First-principles data

compound	system	theory	Cl-H distance at the transition state (a bond that the reaction forms) [Å]	Ge-H distance at the transition state (a bond that the reaction breaks) [Å]	Ge-Cl distance at the transition state (a bond that the reaction breaks) [Å]	lower bound on the transition state's imaginary frequency [cm-1]
otherwise H-covered Si(001)-2×1, with its top three layers of Ge	reaction Cl* + H* → HCl(g) (recombinative desorption) with one atom from each of two neighbouring top atoms that aren't dimerised (GeH-Cl and GeH-H), surface supercell of 2.36 nm²	r2SCAN+rVV10	1.48	1.91	2.83	517